Calculated properties

| crystal | space group | case | functional | remark | result |
|---|---|---|---|---|---|
| Ag2SeSrTe(11-20) slab | P3m1 | 9.0 Å thin film | r²SCAN | - | theoretical Eg 1.40 eV |
| Fe3Ga3HfRh3Ti2 | Imm2 | - | HSE | - | E_f -0.57 eV per atom |
| Cl2CoO8 | R-3 | isolated sheet, thickness of 2 layers | HISS | - | IP 10.36 eV |
| PbSnSTe | Cm | (010) surface, 6.4 Å film | HSE | - | theoretical direct band gap 1.028 eV |
| LaNi2ScSn2(10-10) slab | P-3m1 | 7.6 Å thin film | r²SCAN | - | DOS within ~0.2 eV of EF 0.861 states/eV per atom |
| TaSe2 | Cm | I substituting for Se (site 1 of 2), 1 in 24 | r²SCAN+SOC | doubtful: it includes the strain energy of another functional's geometry | substitutional energy 0.16 eV |
| Al2CaMgZn2 | P-3m1 | - | r²SCAN | - | unit-cell edge length a 4.396 Å; c-axis lattice parameter 7.100 Å |
| Al4CuLa2Pd3 | P-4m2 | Li_Pd (4-fold site), site fraction 1/12 | r²SCAN | - | DOS within ~0.4 eV of EF 0.679 states/eV per atom |